Calculated properties

At the rev-vdW-DF2 level, *MoOCl$_4$ → *MoCl$_4$ + *O on Mo(110) predosed with aluminum to 14.3 atoms nm⁻² (A = 1.12 nm²) (remark: the saddle has no imaginary mode on a rigid slab) shows a d(Mo–O) at the transition state for the bond being cleaved of 2.50 Å, a q$_{ads}$(TS), net Bader charge of -4.09 e and a ΔZPE‡ (forward) of -0.02 eV.

According to CCSD(T)//ωB97X-D3(BJ), the gas-phase dissociative electron attachment e⁻ + AlCl2(OPh) → AlCl(OPh)⁻ + Cl (remark: not checked against measurements) has a thermochemical threshold E$_{th}$(0 K) of 2.71 eV.

According to ωB97M-V/SMD//B3LYP-D4 with no outer waters, the aqueous [As(C$_2$H$_4$NO$_2$)(OH)$_3$]⁻ ion (seesaw, singlet, ligand bound by 1 amine N; ligand, in any protonation state: glycinate) has an intrinsic atomic orbital partial charge on arsenic of 1.31 e, an intrinsic atomic orbital charge on the glycinate ligand of -0.80 e, a mean IAO partial charge on the OH ligands of -0.50 e and a highest IAO charge on any H atom of 0.395 e.

According to DFT-r2SCAN, O_i near a-Al$_2$O$_3$ on β-Ga$_2$O$_3$($\bar{2}$01) (0.7 Å into the β-Ga2O3 from interface 1, bonded to 1 Al + 1 Ga + 1 O at charge +1, bonded to 3 Al at charge -2) (remark: one site in one model; the defect moves or rebonds away from this site; its depth differs with its charge; the same calculation in HSE06 missed its lab check) has an effective correlation energy U_eff at charge state 0 of 1.67 eV and an effective correlation energy U_eff at charge state -1 of -0.04 eV.